Computed values

1. Ru3Ir (No. 25): LDA energy of formation -0.05 eV/atom